At the r²SCAN level, Np₂Be₄AlSi₃ [#115] shows a mean net atomic charge of Np from Bader analysis of 1.25 e, a mean net atomic charge of Be from Bader analysis of 1.25 e, a mean net atomic charge of Al from Bader analysis of -0.20 e and a mean net atomic charge of Si from Bader analysis of -2.44 e.

At the r²SCAN level, LaIn6Bi [Cmmm] shows a mean net atomic charge of La from Bader analysis of 1.29 e, a mean net atomic charge of In from Bader analysis of -0.13 e and a mean net atomic charge of Bi from Bader analysis of -0.48 e.

According to r²SCAN, SrZnSbH [#129] has a mean net atomic charge of Sr from Bader analysis of 1.48 e, a mean net atomic charge of Zn from Bader analysis of 0.34 e, a mean net atomic charge of Sb from Bader analysis of -1.06 e and a mean net atomic charge of H from Bader analysis of -0.76 e.

At the r²SCAN level, Cu₈ZnAl₂ [#2] shows a mean net atomic charge of Cu from Bader analysis of -0.40 e, a mean net atomic charge of Zn from Bader analysis of 0.05 e and a mean net atomic charge of Al from Bader analysis of 1.59 e.